| Formula | Space group | Case | Theory | Result |
|---|---|---|---|---|
| ZnGdRbS3 | Cmcm, orthorhombic | recoil-free γ-ray resonance absorption by gadolinium-155 | r²SCAN+rVV10 | Gd IS (vs. SmPd3 source) 0.50 mm/s; Mössbauer quadrupole coupling of gadolinium 3.45 mm/s; zz component of the Gd electric-field-gradient tensor in its principal axis system 7.84 ×10²¹ V/m²; EFG asymmetry (Gd) 0.40 |
| AlGdO3 | Pm-3m, cubic | recoil-free γ-ray resonance absorption by gadolinium-155 | r2SCAN | Gd IS (vs. SmPd3 source) 0.68 mm/s; Mössbauer quadrupole coupling of gadolinium 0.00 mm/s |